| compound | space group | case | method | remark | result |
|---|---|---|---|---|---|
| (0001)-oriented β-Si₃N₄ covered by NH₂ and NH species at respective areal densities of 6.0 and 6.0 per nm² | - | etch step (*N)SiF3 + Cl2(g) → *NCl + SiClF3(g) (Cl2 breaking the last Si-N back bond; once the site has reacted with 2 HF; the site also has a dative bond), simulation cell of 1.50 nm² | rev-vdW-DF2//r2SCAN+rVV10 | not checked against measurements; the reference surface relaxed to a lower form | initial-state adsorption energy Ead (negative for binding) -0.37 eV |
| the gas-phase insertion Si(CH3)3(N(CH3)2) + SiCl2 → CH3N(CH3)Si(CH3)2SiCl2CH3 | - | - | ωB97M-V//ωB97X-D3(BJ) | - | ΔrG(400 °C, 1 bar) -22.3 kJ/mol |
| CH3N(CH3)CH2C(CH3)O adsorbed on Al/Ni-terminated NiAl(110) precovered with 2.4 dmap per nm² | - | 1.64 nm² cell, dmap: 1-dimethylamino-2-propoxide | r2SCAN+rVV10//rev-vdW-DF2 | the same calculation in rev-vdW-DF2 missed its lab check on clean surfaces; the layer has a lower arrangement that the search missed | ΔE_ads (negative for stable adsorption) -0.42 eV |
| Ge-I | - | interstitial Ti, at the measured lattice, charge +2, spin 1, about C3v symmetry, nucleus: Ge with 4 Ge at 2.43 to 2.52 Å and 1 Ti at 2.61 Å, 2.61 Å from the atom with the most spin | r2SCAN on HSE06 geometries | a mean over unlike nuclei or directions | net unpaired spin inside the atomic Voronoi polyhedron 0.052 electrons |
| the reaction Sc(Me-amd)3* → Sc(Me-amd)2* + Me-amd* on Al/Sc-terminated Al3Sc(111) precovered with 6.9 CH3 per nm² | - | 2.03 nm² cell, Me-amd: N,N'-dimethylacetamidinate | harmonic transition-state theory on rev-vdW-DF2 | this method missed its lab check on clean surfaces' barriers; the layer rearranges into a higher form than its reference, and a lower one may exist; no saddle, and the path may rise further; may be too fast, as any rise to the separated fragments isn't counted | log₁₀ of the forward rate constant kf (s⁻¹) at 200 °C -6.1; log₁₀ of the forward rate constant kf (s⁻¹) at 300 °C -3.7; log₁₀ of the forward rate constant kf (s⁻¹) at 400 °C -2.0; log10 of the reactive sticking coefficient at 300 °C, neglecting site blocking by the layer -16.3 |
| the aqueous reaction H2O + Hf(OH)3(NHHf(OH)3) → Hf(OH)3(NH2) + Hf(OH)4 | - | undissociated molecules at 1 mol/L in pure water, no explicit solvent | ωB97M-V/C-PCM//B3LYP-D4 | checked against only a few measurements | ΔG of reaction (25 °C) -67.6 kJ/mol |
| isolated Pt adatom on Al(111) under 3% biaxial compressive strain | - | - | RPBE | not checked against measurements | adatom migration barrier for hopping in the most favorable direction 0.111 eV; exchange diffusion barrier with a surface atom 0.445 eV |
| O vacancy near the interface of HfO2/SiO2 on Si(001) (model 2) | - | 0.5 Å into the amorphous SiO2 from interface 1, the upper (001) face of Si against SiO2, total charge 0, reaction: Si-Si + H2O → Si-OH + H-Si | r2SCAN + transition-state theory with a kT/h prefactor | one path at one site in one model; the bonds that change differ from those named; not checked against measurements | log10(kf/s⁻¹) with zero-point energy correction at 125 °C -16.1; log10(kf/s⁻¹) with zero-point energy correction at 400 °C -4.0; base-10 logarithm of the reverse rate constant (s⁻¹) including zero-point energy at 125 °C -16.3; base-10 logarithm of the reverse rate constant (s⁻¹) including zero-point energy at 400 °C -4.1 |
| crystalline InGaZnO₄ (R3m) at a substitutional B doping level of 3.1×10²¹/cm³ (Zn-site fraction 25%) | - | Ga and Zn on separate crystal planes, periodically arranged neutral dopants, cell fixed to the undoped r2SCAN one, site point group m, spin-orbit interaction omitted | r2SCAN | the same calculation in HSE06 missed its lab check; the host is distorted throughout the cell; another form is close in energy, and other methods may prefer it | electron optical effective mass 0.689 mₑ; unscreened Drude plasma energy 2.48 eV |
| clean (110)-oriented GaAs surface | - | Ti atom (bonded to 4 N, and to As of the surface) of intact adsorbed Ti(NMe2)4, adsorbed at an areal density of 0.74/nm² | r2SCAN on r2SCAN+rVV10 geometries | less sure, as electrons probably drifted into a level that the hole pulls down | Q_Bader of Ti (final state, incl. core-hole charge) 1.66 e; increase in the adsorbate's Bader electron population with the core hole (an overestimate of the charge transfer) 0.55 |
| HfSiO₄ | I4₁/amd, no. 141 | Si-site vacancy paired with a Ti-for-Hf substitution, charge -3, spin 1/2, about Cs symmetry, nucleus: O with 2 Hf at 1.92 to 1.97 Å, 2.6 Å from the atom with the most spin | PBEsol on HSE06 geometries | - | isotropic ¹⁷O hyperfine constant A_iso -13.2 MHz; axial component of the ¹⁷O hyperfine tensor, (A∥ − A_iso)/2 -7.99 MHz; ¹⁷O CQ 1.62 MHz; net unpaired spin inside the atomic Voronoi polyhedron 0.050 electrons |
| zinc on the aluminum site near the interface of a-Al₂O₃ on a-InGaZnO₄ | - | interface 1, depth 0.0 Å into a-InGaZnO₄, 5 oxygen neighbors | HISS | one site in one model; involves a charge at which the stack's own anions bond to each other; the same calculation in HSE06 missed its lab check | Fermi level above the amorphous InGaZnO₄ VBM at which charge states +1 and -1 have equal formation energy 2.11 eV |
| H_O in a-InSbO (In:Sb = 5:1) | - | charge 0, H coordinated by 2 In (1.97 Å, 2.02 Å), nearest-neighbour O of H at 2.54 Å | r2SCAN | a learned potential made the glass | q_Bader(H) -0.48 e |
| aqueous cleavage of the Ga-O bond of [Ga(OH)3-OSi(OH)3]⁻ (a cluster model of a silicate of Ga) by H2O2 (keeping its O-O bond) | - | 3 additional explicit water molecules, 1 M etchant, pathway in which the metal first binds the incoming group | ωB97M-V/SMD//B3LYP-D4 | this method missed its lab check; includes the metal's uptake of water; the metal may hold too few waters; forms with a further bridge, which can be much lower, were left out | electronic energy ΔE of transition state 1 (hydrogen transfer and Ga–O bond formation) referenced to the free reactants -23.5 kJ/mol |
| a shorted capacitor of polar (Pca21) Hf0.5Zr0.5O2 (001) between N-ended NbN(111) electrodes | - | 8 cation planes thick, ordered alloy, rock-salt NbN strained to fit the film, abrupt single-domain model, polarization counted from cubic fluorite | r2SCAN+rVV10 | not checked against measurements; an electrode reconstructed | out-of-plane electric field E_film (negative if opposed to the polarization P) 10.2 MV/cm |
| 3C-GaP | - | Cu-for-Ga substitution, charge -1, spin 1/2, about C1 symmetry, nucleus: P with 1 Cu at 2.30 Å and 3 Ga at 2.34 to 2.36 Å, 2.3 Å from the atom with the most spin | HSE06 | the isotropic part lacks core polarization | ³¹P isotropic hyperfine interaction a_iso 259 MHz; dipolar ³¹P hyperfine coupling T (A∥ = A_iso + 2T) 82.9 MHz |